First-principles data

At the r²SCAN level, MnAl3 [P42/mnm] (remark: doubtful: it includes the strain energy of another functional's geometry) shows a formation energy from the elements of -0.14 eV atom⁻¹. Experiment gives MnAl3 (phase not stated) a formation enthalpy of -15.3 kcal/mol (298 K). At the HSE06 level, ZrTiNi₂InSb [Fdd2, No. 43] shows a formation energy from the elements of -0.64 eV atom⁻¹. According to SCAN+rVV10, the Pd-Au-Sn-Bi compound PdAuSnBi [P3m1, No. 156] (remark: doubtful: it includes the strain energy of another functional's geometry) has a formation energy from the elements of -0.25 eV atom⁻¹. At the BEEF-vdW level, Sc₇SnGeTe₂ [Cm, No. 8] (remark: doubtful: it includes the strain energy of another functional's geometry) shows a formation energy from the elements of -0.72 eV atom⁻¹.